First-principles data

rock-salt PbSe (Fm-3m), Ag on Pb's site
functional: r2SCAN+rVV10
shortest Ag–Se separation, defect charge -1: 2.83 Å
displacement of Ag from the lattice site in charge state -1: 0.27 Å